Compound  Symmetry  System  Functional  Volume per atom [Å3/atom]
In₃GaS₄  I4̄2m  -  PET-MAD-S 1.6 (machine-learned potential)  24.6
In3GaP4  Cmmm  -  PET-MAD-S 1.6 (machine-learned potential)  19.9
Ni₃Ag₃Sn₂  Pmm2  -1% isotropic strain within the (010) plane  GGA-PBEsol  15.1
Hf3Nb3CrN7  Cm  +0.75% biaxial strain in the (010) plane  LDA  10.6
HfSiC₂  R3m  +2.25% isotropic strain within the (0001) plane  GGA-PBE  13.7
GeSb2Se4  I-4m2  -  PET-OMAD-S (machine-learned potential)  25.3
SnCdO₂  P4mm  -  PBE+D3(BJ)  17.0
Pb₂SbTaO₆  P4/mmm  -  MACE-MPA-0 (machine-learned potential)  14.8